Computed values

We ran r²SCAN on a neutral Rh vacancy (5-fold site) in LaRh2P2 (P4/nmm) (40-atom cell) and found that its mean outward shift of the defect site's first shell of neighbours is 0.043 Å and its largest shift of a host atom is 0.166 Å.

When MnFe4PtNi2 (Cm) is calculated with PET-OMat-S (machine-learned potential), the bulk modulus is 167 GPa.

When the (110) surface of ordered FeGe0.5Si0.5 (P4/mmm) (3.9 Å slab) is calculated with PBEsol+SOC, the surface energy is 1.65 J/m².

We ran r²SCAN on nickel substituting for platinum (Ni_{Pt}) in ScHfPt (Pnma) (1/8 substitution) and found that its density of states within about 0.4 eV of the Fermi level is 0.636 states/eV per atom.